Simulation summary

formula; symmetry; case; theory; remark; result; measured
cubic Mg6GeO8; Fm-3m; external pressure of 12 GPa; r2SCAN; -; "lowest Γ-point phonon frequency excluding acoustic modes (imaginary reported as negative) 235.7 cm^-1; isotropic average of the lattice thermal conductivity tensor at 300 K 27.61 W/(m·K); direction-averaged lattice contribution to the thermal conductivity at 300 K with every element isotopically pure 28.96 W/(m·K)"; -
Cd2PtAg; P4/mmm; -; PBEsol; -; "lowest Γ-point phonon frequency excluding acoustic modes (imaginary reported as negative) 69.29 cm^-1; phonon-induced electrical resistivity parallel to the basal plane at 300 K 6.045 μΩ·cm; phonon resistivity ρph parallel to c at T = 300 K 4.113 μΩ·cm; electron-phonon coupling constant λ 0.202; mean free path of electrons at 300 K 25.34 nm"; -
orthorhombic MoV3C4; Pmm2; -; PBEsol; -; lowest Γ-point phonon frequency excluding acoustic modes (imaginary reported as negative) 103.9 cm^-1; -
tetragonal Sc2TiGaC; P4/mmm; -; HSE06; -; lowest Γ-point phonon frequency excluding acoustic modes (imaginary reported as negative) 128.4 cm^-1; -
tetragonal V4RhAu3; I4/mmm; -; HSE12; doubtful: a missing or small moment may come from starting with too little spin, or none; lowest Γ-point phonon frequency excluding acoustic modes (imaginary reported as negative) -85.68 cm^-1; -
orthorhombic PbLaKSeTe2; Cmcm; -; MACE-MPA-0 (machine-learned potential); -; lowest Γ-point phonon frequency excluding acoustic modes (imaginary reported as negative) 11.07 cm^-1; -
monoclinic GaSBr; C2/m; -; rVV10; -; lowest Γ-point phonon frequency excluding acoustic modes (imaginary reported as negative) 41.44 cm^-1; -
orthorhombic boron monoselenide (BSe); Fmm2; -; r2SCAN+D3(BJ); -; lowest Γ-point phonon frequency excluding acoustic modes (imaginary reported as negative) 123.4 cm^-1; -
orthorhombic Ta3NbRh4In2; Amm2; (010) biaxial strain, ε = +1.6%; r2SCAN; -; lowest Γ-point phonon frequency excluding acoustic modes (imaginary reported as negative) 60.09 cm^-1; -
tetragonal Sn4GeTe5; I4; -; PET-OMat-S (machine-learned potential); -; lowest Γ-point phonon frequency excluding acoustic modes (imaginary reported as negative) -32.86 cm^-1; -
trigonal RbLiZnF6; P312; with the lattice vectors of RbLiHgF6; HSE06; doubtful: a missing or small moment may come from starting with too little spin, or none; lowest Γ-point phonon frequency excluding acoustic modes (imaginary reported as negative) -440.6 cm^-1; -
NbZr5C6; P-3m1; -; PBEsol; -; lowest Γ-point phonon frequency excluding acoustic modes (imaginary reported as negative) 96.35 cm^-1; -
rhombohedral Al2In3P4Sb; R3m; -; r2SCAN; -; lowest Γ-point phonon frequency excluding acoustic modes (imaginary reported as negative) 30.66 cm^-1; -
rhombohedral In2Al2As3Sb; R3m; +3% strain along the [1-100] axis, no transverse cell relaxation; r2SCAN; -; lowest Γ-point phonon frequency excluding acoustic modes (imaginary reported as negative) 32.98 cm^-1; -
SrAg2GaZn; Imm2; -; PET-OMAD-S (machine-learned potential); doubtful: it relaxed to a cell whose proportions differ from the given one's by over 8%; lowest Γ-point phonon frequency excluding acoustic modes (imaginary reported as negative) 51.38 cm^-1; -
fluorite-type AuIn2; -; (110) biaxial strain, ε = +1%; PBEsol; -; lowest Γ-point phonon frequency excluding acoustic modes (imaginary reported as negative) 111.8 cm^-1; -
monoclinic MgSiP2O8; C2/m; -; PBEsol; -; "lowest Γ-point phonon frequency excluding acoustic modes (imaginary reported as negative) 139.7 cm^-1; ε∞ (isotropic average) 2.943; isotropic average of the lattice thermal conductivity tensor at 300 K 8.945 W/(m·K); direction-averaged lattice contribution to the thermal conductivity at 300 K with every element isotopically pure 8.997 W/(m·K); directionally averaged long-wavelength refractive index 1.715"; -
trigonal InGa4AlSb6; P3m1; -; PBEsol; -; lowest Γ-point phonon frequency excluding acoustic modes (imaginary reported as negative) 26.60 cm^-1; -
tetragonal K2Mg2PAs; P4mm; -; PET-MAD-S 1.6 (machine-learned potential); -; "lowest Γ-point phonon frequency excluding acoustic modes (imaginary reported as negative) 101.2 cm^-1; isotropic average of the lattice thermal conductivity tensor at 300 K 4.031 W/(m·K); phonon thermal conductivity perpendicular to the c-axis at 300 K 5.143 W/(m·K); lattice contribution to the c-axis thermal conductivity at 300 K 1.806 W/(m·K); direction-averaged lattice contribution to the thermal conductivity at 300 K with every element isotopically pure 4.089 W/(m·K)"; -
monoclinic Ga4Te3Se; Pm; -; LDA; -; lowest Γ-point phonon frequency excluding acoustic modes (imaginary reported as negative) 44.66 cm^-1; -
trigonal zinc selenide (ZnSe); P3m1; +3% biaxial strain parallel to (0001), zero out-of-plane strain; r2SCAN; -; "lowest Γ-point phonon frequency excluding acoustic modes (imaginary reported as negative) 26.60 cm^-1; ε∞ (isotropic average) 6.440; directionally averaged long-wavelength refractive index 2.538"; "unstrained ZnSe (cubic, F-43m): refractive index = 2.6 (single crystal, at 633 nm); unstrained ZnSe (zincblende, F-43m): electronic permittivity = 6.1"
trigonal CaMg2P2; P-3m1; -; r2SCAN; -; "lowest Γ-point phonon frequency excluding acoustic modes (imaginary reported as negative) 169.1 cm^-1; isotropic average of the lattice thermal conductivity tensor at 300 K 8.708 W/(m·K); phonon thermal conductivity perpendicular to the c-axis at 300 K 9.097 W/(m·K); lattice contribution to the c-axis thermal conductivity at 300 K 7.930 W/(m·K); direction-averaged lattice contribution to the thermal conductivity at 300 K with every element isotopically pure 8.963 W/(m·K)"; -
trigonal Pd3TeS3Se2; P3m1; with the lattice vectors of Pt3TeS3Se2; rVV10; -; lowest Γ-point phonon frequency excluding acoustic modes (imaginary reported as negative) 27.59 cm^-1; -
tetragonal CsBe4As3; P4/mmm; -; r2SCAN; -; "lowest Γ-point phonon frequency excluding acoustic modes (imaginary reported as negative) 63.38 cm^-1; isotropic average of the lattice thermal conductivity tensor at 300 K 5.333 W/(m·K); phonon thermal conductivity perpendicular to the c-axis at 300 K 6.988 W/(m·K); lattice contribution to the c-axis thermal conductivity at 300 K 2.023 W/(m·K); direction-averaged lattice contribution to the thermal conductivity at 300 K with every element isotopically pure 5.333 W/(m·K)"; -